First-principles data

Within r²SCAN+rVV10, an orthorhombic BaHgSe2(212) slab (No. 62) is found to have an ionization energy of 4.70 eV.
Within r²SCAN+rVV10, monoclinic Cu2GeSe2Te (No. 9) is found to have a formation enthalpy of -0.22 eV/atom.
Within r²SCAN with independent particles and HSE06's gap, orthorhombic BiO3Rh (No. 63) (gap: HSE06, wavelength: 589, thickness: 500) is found to have a polarization anisotropy of the absorption onset of 0.09 eV, a linear absorption coefficient at a wavelength of 589 nm of 0.00 per μm, a theoretical maximum solar cell efficiency for a film 500 nm thick of 13.4 % and an electronic contribution to the relative permittivity at the independent-particle level of 8.29.
Within HSE06, Si9N11 (P6/m) is found to have a theoretical direct band gap of 4.13 eV.
cubic La4O19Pt6 (No. 201) was studied in r2SCAN, where its mass loss as O2 in the first decomposition step equals 2.9 %.
Within r²SCAN+U, orthorhombic CoO4V (No. 74) is found to have a ρ of 5.14 g cm⁻³.
Within r2SCAN, the (30-32) surface of Nb2WC3 (P-62m) is found to have a surface energy γ of 2.78 J m⁻².
BaSr2Si3N6 (P21/c) was studied in G0W0 from r²SCAN, where its theoretical G₀W₀ gap equals 4.63 eV.
trigonal Al4C4Hf (No. 164) was studied in r²SCANh, where its volume equals 11.6 Å3/atom.
Within r2SCAN, the (0001) surface of CaYGa4 (P6/mmm) is found to have an electron work function of 1.91 eV.
tetragonal Ge2O10Zr3 (No. 88) was studied in r2SCAN, where its shear modulus μ equals 85 GPa and its Young's modulus E equals 226 GPa.
Within r2SCAN, orthorhombic Ga2OSrZr2 (No. 59) is found to have a K_0 of 107 GPa.